At the r2SCAN meta-GGA level, Ge3 Pt2 Y1 (No. 12) shows an avg. Bader charge (Y) of 1.78 e, an avg. Bader charge (Pt) of -1.20 e and an avg. Bader charge (Ge) of 0.21 e.
According to r2SCAN meta-GGA, Ag2 Eu1 Si2 (No. 139) has a Eu 5d partial density of states at the Fermi level per eV per Eu atom of 0.33, a Eu 4f partial density of states at the Fermi level per eV per Eu atom of 0.94, an Ag 4d partial density of states at the Fermi level per eV per Ag atom of 0.059 and a Si 3p partial density of states at the Fermi level per eV per Si atom of 0.30.
According to r²SCAN+rVV10, Ba2CdP2 (Cmc21) has an energy separation between the two highest valence bands of 0.14 eV.
At the r2SCAN meta-GGA level, Ca1 Ga1 Pd2 Si1 (No. 129) shows a reflectance at a wavelength of 450 nm of 60 %, a reflectance at a wavelength of 550 nm of 70 %, a reflectance at a wavelength of 633 nm of 75 % and a reflectance at a wavelength of 650 nm of 75 %.
At the r2SCAN meta-GGA level, Cu5 Ga2 Y1 (No. 71) shows a worst-axis resistivity scaling figure of merit ρ_0 × λ of 12.5 ×10⁻¹⁶ Ω m².
At the r2SCAN meta-GGA level, 121Sb Mössbauer spectroscopy of Ir1 La2 Rh3 Sb4 (No. 115) shows an average Mössbauer isomer shift (IS) referenced to InSb of 1.82 mm/s.
At the r2SCAN meta-GGA level, Re3Fe2 (P4132) shows a Fe–Fe nearest-neighbor distance of 2.42 Å and a nearest-neighbour Re–Fe distance of 2.61 Å.
At the r2SCAN meta-GGA level, Au2 Sr2 Zn1 (No. 71) shows an absolute value of the nuclear quadrupole coupling constant of zinc of 16.9 MHz and a highest ν_NQR(Zn) of 5.05 MHz.